Compound, Space group, Case, Theory, Result, measured
ordered Na0.5Li2.5Sb, "R3m, no. 160", -, r2SCAN, density 3.23 g/cm³; E_hull (compound itself excluded from the hull) 76 meV atom⁻¹; atomisation energy per atom 2.40 eV per atom, -
Sr2CaH6, "P-3m1, no. 164", -, r2SCAN+rVV10, density 2.65 g/cm³; E_hull (compound itself excluded from the hull) 48 meV atom⁻¹; atomisation energy per atom 2.88 eV per atom, -
Ho5O7Cl, "R-3m, no. 166", -, r2SCAN+D4, density 8.64 g/cm³; E_hull (compound itself excluded from the hull) 39 meV atom⁻¹, -
FeTiTe, F-43m, -, r2SCAN, density 7.70 g/cm³; E_hull (compound itself excluded from the hull) 150 meV atom⁻¹; atomisation energy per atom 4.28 eV per atom, -
ScZrRh5P2, P4/mmm, -, PBEsol, density 8.94 g/cm³; density of states at the Fermi level 0.45 per eV per atom, -
Nd2Ti2O5Se2, Cmmm, -, r2SCAN, density 5.12 g/cm³; E_hull (compound itself excluded from the hull) 28 meV atom⁻¹, -
Cs2PdCl2F2, "Cmmm, no. 65", -, r2SCAN+rVV10, density 4.21 g/cm³; E_hull (compound itself excluded from the hull) 2 meV atom⁻¹; atomisation energy per atom 3.54 eV per atom, -
SrNiInSn3, "Cmcm, no. 63", -, r2SCAN, density 7.04 g/cm³; atomisation energy per atom 3.44 eV per atom; density of states at the Fermi level 0.403 per eV per atom, -
YMgRh4, "F-43m, no. 216", -, r2SCAN, density 8.67 g/cm³; E_hull (compound itself excluded from the hull) 1 meV atom⁻¹; atomisation energy per atom 5.15 eV per atom; density of states at the Fermi level 0.64 per eV per atom, -
NaNbO2F2, "Pc, no. 7", spin-unpolarized, r2SCAN+rVV10, density 3.96 g/cm³; atomisation energy per atom 5.64 eV per atom, -
La3BiO4F4, "P-43m, no. 215", -, r2SCAN, density 6.75 g/cm³; E_hull (compound itself excluded from the hull) 78 meV atom⁻¹; atomisation energy per atom 5.95 eV per atom, -
OsB, P-6m2, -, PBEsol, density 16.35 g/cm³; density of states at the Fermi level 0.27 per eV per atom, -
BaBiSb2, "P4/mmm, no. 123", -, r2SCAN+rVV10, density 7.79 g/cm³; E_hull (compound itself excluded from the hull) 151 meV atom⁻¹; atomisation energy per atom 3.12 eV per atom; density of states at the Fermi level 0.51 per eV per atom, -
zinc cadmium selenocyanate, "I-4, no. 82", -, r2SCAN, density 3.21 g/cm³; E_hull (compound itself excluded from the hull) 347 meV atom⁻¹; atomisation energy per atom 4.33 eV per atom, "density 3.338 g/cm³ (tetragonal, single crystal, X-ray density)"
PbHgF6, "R-3, no. 148", -, r2SCAN+rVV10, density 7.09 g/cm³; E_hull (compound itself excluded from the hull) 9 meV atom⁻¹; atomisation energy per atom 3.07 eV per atom, -
PdSnPo, "P2_13, no. 198", -, PBEsol, density 9.90 g/cm³; density of states at the Fermi level 0.33 per eV per atom, -